First-principles data

Compound, Space group, System, Method, Remark, Spin-up residual resistivity (spin parallel to the initial moments) [micro-ohm cm], Spin-down residual resistivity (spin antiparallel to the initial moments) [micro-ohm cm]
cubic AlOs, #221, "disorder due to antisite defects, Bragg–Williams S = 0.75 (1 perfect order, 0 complete disorder), ferromagnetic initial moments, no thermal vibrations, orientationally averaged", r2SCAN + Kubo-Greenwood on PBEsol geometries, "not checked against measurements; spin-orbit coupling, which is left out, would probably raise it; some moments ended antiparallel, which may not be the lowest order; this functional tends to overestimate metals' moments; relaxed without spin", 310, 310
orthorhombic TiAl2, #65, "disorder due to antisite defects, Bragg–Williams S = -0.01 (1 perfect order, 0 complete disorder), ferromagnetic initial moments, no thermal vibrations, orientationally averaged", LDA + Kubo-Greenwood on PBEsol geometries, not checked against measurements; relaxed without spin, 290, 290
CoSi, P213, "randomly placed interstitial O atoms, 3.1 per 100 lattice sites, begun with parallel moments, atoms at rest, averaged over directions", r2SCAN + Kubo-Greenwood on PBEsol geometries, "not checked against measurements; unreliable and perhaps mostly an artifact, as the method gives even the perfect crystal a sizable resistivity; the host has few or slow carriers, so it may be off severalfold; this functional tends to overestimate metals' moments", 1100, 1300
orthorhombic Co2Si, #62, "random distribution of silicon vacancies, 3.1 per 100 lattice sites, i.e. 9% of the Si sublattice, ferromagnetic initialization, static lattice, directionally averaged", LDA + Kubo-Greenwood on PBEsol geometries, "may be somewhat high, as the method gives the perfect crystal a resistivity too; unreliable and perhaps mostly an artifact, as the method gives even the perfect crystal a sizable resistivity; the host has few or slow carriers, so it may be off severalfold; any ferromagnetism of this host is weak, and may not be real", 160, 260
tetragonal Al3Ru2, #139, "disorder due to antisite defects, Bragg–Williams S = 0.00 (1 perfect order, 0 complete disorder), ferromagnetic initial moments, no thermal vibrations, orientationally averaged", r2SCAN + Kubo-Greenwood on PBEsol geometries, "not checked against measurements; the lattice partly rebuilt itself on relaxing; a cell changed shape, which a film might not allow; this functional tends to overestimate metals' moments; relaxed without spin", 450, 450
cubic CoSi2, #225, "randomly distributed C interstitials, 12.1 per 100 lattice sites, begun on the site that a DFT search chose, begun with parallel moments, atoms at rest, averaged over directions", PBEsol + Kubo-Greenwood, not checked against measurements; the interstitials may not be on their most stable site; another site could change it twofold or more; many defects may have changed form on relaxing; some light atoms bonded to each other; not fully relaxed, 280, 280
cubic Cu, #225, "Co randomly substituted for Cu, defect-to-lattice-site ratio 2.9:100, initial spin moments aligned parallel, no thermal displacements, directional average", r2SCAN + Kubo-Greenwood on PBEsol geometries, "over 15% unsure, as the sampled cells differ; functionals differ widely on it; a cell was relaxed with other moments than it ended with; this functional tends to overestimate metals' moments", 0.36, 22
cubic AlCo, #221, "randomly distributed O interstitials, defect-to-lattice-site ratio 6.1:100, initial spin moments aligned parallel, no thermal displacements, directional average", LDA + Kubo-Greenwood on PBEsol geometries, not checked against measurements; the interstitials may not be on their most stable site; another site could change it twofold or more; not fully relaxed, 330, 330